Simulation summary

At the AMSET (r²SCAN's bands fitted to HSE06's, with spin-orbit coupling) level, PdPtSeBr2 [Cm] (temperature: 300, bands: hse06, carriers: electrons, doping: 19) shows a fraction of electron scattering due to polar phonons in the pure crystal at room temperature of 87 %, a Fröhlich scattering rate for electrons in the pristine material at room temperature of 53.2 per ps, a σ (AMSET, ne = 10¹⁹ cm⁻³, T = 300 K) of 123 S/cm and an AMSET-predicted Seebeck coefficient α at room temperature for 10¹⁹ cm⁻³ electron doping of -288 μV K⁻¹.